{"formula": "gadolinium orthogallate (GdGaO3)", "sg": "C2/m", "xc": "r2SCAN meta-GGA", "formation energy per atom [eV/atom]": -2.7}
{"formula": "In9Al3Ru4", "sg": "P1", "xc": "r2SCAN meta-GGA", "formation energy per atom [eV/atom]": -0.3}
{"formula": "W4Nb2TaTi", "sg": "C2/m", "xc": "r2SCAN meta-GGA", "formation energy per atom [eV/atom]": 0.0}
{"formula": "AuBa2", "sg": "Amm2", "xc": "HSE06 hybrid DFT", "remark": "doubtful: it includes the strain energy of another functional's geometry", "formation energy per atom [eV/atom]": -0.5}
{"formula": "Al3PtTi2", "sg": "P3m1", "xc": "vdW-DF-cx", "remark": "doubtful: it includes the strain energy of another functional's geometry", "formation energy per atom [eV/atom]": -0.3}
{"formula": "Ag3ZnCa6Ba2", "sg": "I4mm", "xc": "MS-B86bl", "remark": "doubtful: it includes the strain energy of another functional's geometry", "formation energy per atom [eV/atom]": -0.2}
{"formula": "Pb2CsF5", "sg": "I4/mmm", "xc": "PET-MAD-S 1.6+D3(BJ) (machine-learned potential)", "formation energy per atom [eV/atom]": -2.7}
{"formula": "SnInAuZr", "sg": "Pmmm", "xc": "HSE06 hybrid DFT", "remark": "doubtful: it includes the strain energy of another functional's geometry", "formation energy per atom [eV/atom]": -0.4}
{"formula": "SnFeSi", "sg": "I4/mmm", "xc": "DFT (PBEsol)", "formation energy per atom [eV/atom]": -0.2}
{"formula": "Zr2InGa", "sg": "P4/mmm", "xc": "MS2", "formation energy per atom [eV/atom]": -0.5}
{"formula": "HgBiP", "sg": "R3m", "xc": "RPA@r²SCAN", "remark": "doubtful: it includes the strain energy of another functional's geometry", "formation energy per atom [eV/atom]": 0.2}
{"formula": "Na2H6PtO6", "sg": "P-3", "xc": "optB86b-vdW", "remark": "doubtful: it includes the strain energy of another functional's geometry", "formation energy per atom [eV/atom]": -1.2}
{"formula": "Sn3Mo2Ge", "sg": "Fmm2", "xc": "r2SCAN meta-GGA", "formation energy per atom [eV/atom]": 0.1}
{"formula": "MgCd5S4Te2", "sg": "P3m1", "xc": "HSE06 hybrid DFT", "formation energy per atom [eV/atom]": -0.8}
{"formula": "In4I2BrCl", "sg": "Cm", "xc": "r2SCAN meta-GGA", "remark": "doubtful: it includes the strain energy of another functional's geometry", "formation energy per atom [eV/atom]": -0.7}
{"formula": "TiAuIn", "sg": "F-43m", "xc": "LAK", "formation energy per atom [eV/atom]": -0.3}
{"formula": "Ti3Ge", "sg": "I4/mmm", "xc": "BEEF-vdW", "formation energy per atom [eV/atom]": -0.4}
{"formula": "Ga3Sc5N8", "sg": "Pmmm", "xc": "r2SCAN meta-GGA", "formation energy per atom [eV/atom]": -1.4}
{"formula": "Li2YAlSeS3", "sg": "Pm", "xc": "PET-OMat-S+D3(BJ) (machine-learned potential)", "formation energy per atom [eV/atom]": -1.6}
{"formula": "SnCu2MgTe4", "sg": "I-4", "xc": "r2SCAN meta-GGA", "formation energy per atom [eV/atom]": -0.4}
{"formula": "ZnZrMg", "sg": "P4/nmm", "xc": "r2SCAN meta-GGA", "formation energy per atom [eV/atom]": -0.1}
{"formula": "Ga5P4Sb", "sg": "Imm2", "xc": "SG4", "formation energy per atom [eV/atom]": -0.3}
{"formula": "LiSbTe2", "sg": "P4mm", "xc": "PET-OMat-S (machine-learned potential)", "formation energy per atom [eV/atom]": -0.4}
{"formula": "Sb8Te11S", "sg": "Pm", "xc": "PET-OMat-S+D3(BJ) (machine-learned potential)", "formation energy per atom [eV/atom]": -0.1}
{"formula": "V2MoFe", "sg": "Fm-3m", "xc": "RPA@PBEsol", "remark": "doubtful: it includes the strain energy of another functional's geometry", "formation energy per atom [eV/atom]": -0.1}
{"formula": "Cs2AgAuTiS4", "sg": "C222", "xc": "DFT (PBEsol)", "formation energy per atom [eV/atom]": -1.0}
{"formula": "ZnLaAsO", "sg": "R-3m", "xc": "SevenNet-0 (machine-learned potential)", "formation energy per atom [eV/atom]": -1.9}
{"formula": "Zn2Cu4Ge2Se5S3", "sg": "P1", "xc": "PET-OMat-S (machine-learned potential)", "formation energy per atom [eV/atom]": -0.4}
{"formula": "Al9RuMo2", "sg": "P312", "xc": "r2SCAN meta-GGA", "formation energy per atom [eV/atom]": -0.3}
{"formula": "Ag4Se3", "sg": "I41/amd", "xc": "MACE-MPA-0 (machine-learned potential)", "formation energy per atom [eV/atom]": 0.0}
{"formula": "Sn2GeSi2", "sg": "R-3m", "xc": "TM", "remark": "doubtful: it includes the strain energy of another functional's geometry", "formation energy per atom [eV/atom]": 0.2}
{"formula": "MoWN", "sg": "P2/m", "xc": "mBEEF", "remark": "doubtful: it includes the strain energy of another functional's geometry", "formation energy per atom [eV/atom]": -0.1}